DFT results

Q: What does DFT-PBEsol give for tetragonal Pd3 Y2 Zn1 (P4/mmm) (biaxial ε∥ = +1%, (001) plane) (remark: doubtful: the k-mesh, or the interpolation on it, may be too coarse)?
A: The DOS within ~0.2 eV of EF is 0.496 states/eV per atom, the strain energy Es is 1.728 meV per atom and the mean biaxial stress (tension positive) is 1.693 GPa.

Q: What does DFT-r2SCAN give for tetragonal Er1 Ga4 Zr2 (I4/mmm) (remark: doubtful)?
A: The DOS within ~0.2 eV of EF is 0.947 states/eV per atom and the spin polarization P close to the Fermi level is -29.27 %.

Q: What does DFT (LDA) give for CsCl-type ScCu?
A: The DOS within ~0.2 eV of EF is 0.696 states/eV per atom and the average band velocity magnitude at EF is 4.758 10⁵ m/s.

Task: estimate the DFT-HSE06 result for tetragonal As2 Nb1 Sn2 Ti1 (P4mm).
Answer: DOS within ~0.2 eV of EF 0.202 states/eV per atom

Q: What does LAK give for V3Au (Pm-3m)?
A: The DOS within ~0.2 eV of EF is 1.594 states/eV per atom and the average band velocity magnitude at EF is 2.709 10⁵ m/s.

Q: What does WC give for hexagonal Sc1 V2 (P6/mmm) (ε_biax = +3% in the (0001) plane, all other strains zero)?
A: The DOS within ~0.2 eV of EF is 1.057 states/eV per atom and the average band velocity magnitude at EF is 2.608 10⁵ m/s.

Q: What does DFT-r2SCAN give for NiRu3Co2 (Amm2)?
A: The DOS within ~0.2 eV of EF is 1.061 states/eV per atom, the spin polarization P close to the Fermi level is -5.42 % and the highest spin magnetic moment among all atomic sites is 1.830 μB.

Task: estimate the v2-sregTM result for hexagonal C1 Si1 Ta2 (P63/mmc).
Answer: DOS within ~0.2 eV of EF 0.326 states/eV per atom

Q: What does DFT-HSE06 give for HfZrRuCo (F-43m)?
A: The DOS within ~0.2 eV of EF is 0.301 states/eV per atom, the spin polarization P close to the Fermi level is 47.13 %, the polycrystalline shear modulus in the Voigt-Reuss-Hill approximation is 86.07 GPa, the polycrystalline Young's modulus (Hill) is 220.2 GPa, the single-crystal elastic constant C11 is 285.0 GPa and the single-crystal elastic constant C12 is 106.6 GPa.

Q: What does DFT-PBEsol give for tetragonal Al4 Ba2 Ga3 Ge1 (P-4m2) (ε_biax = +4.5% in the (001) plane, all other strains zero)?
A: The DOS within ~0.2 eV of EF is 0.294 states/eV per atom, the strain energy Es is 32.89 meV per atom and the mean biaxial stress (tension positive) is 4.690 GPa.

Task: estimate the DFT-PBEsol result for tetragonal Cd1 Cu1 Se4 Zn2 (I-42m) (at the lattice parameters of MgCuZn2Se4).
Answer: DOS within ~0.2 eV of EF 0.543 states/eV per atom

Task: estimate the DFT-r2SCAN result for Ni5Al3 (P3m1).
Answer: DOS within ~0.2 eV of EF 0.788 states/eV per atom, spin polarization P close to the Fermi level -47.90 %, polycrystalline shear modulus in the Voigt-Reuss-Hill approximation 63.37 GPa, polycrystalline Young's modulus (Hill) 167.8 GPa, single-crystal elastic constant C11 240.3 GPa and single-crystal elastic constant C12 123.5 GPa
In experiments on Ni5Al3 (Cmmm), the Young's modulus is 196 GPa.